Simulation summary

revPBE gives Cd₂SSe [Cm] (remark: doubtful: it includes the strain energy of another functional's geometry) an E − E(Cm order, 44% unlike pairs) of 1.153 meV per atom.